Calculated properties

(112̄0)-oriented Mo₂C surface [R3̄m], thickness t = 8.9 Å / PBEsol / density of states N(E) averaged over approximately E_F ± 0.2 eV 0.824 states/eV per atom
Zr4Ta2Si4C [C2/m] / r2SCAN / K_0 102 GPa
KScSe₂ [R3̄m] / HSE06 / mean atomic volume 26.2 Å^3/atom
MnAs₂F₁₂, neutral fluorine vacancy (site 2 of 6) in a sheet, 45-atom supercell, referenced to the pure elements / HSE06 (remark: doubtful: it includes the strain energy of another functional's geometry) / E_f 4.86 eV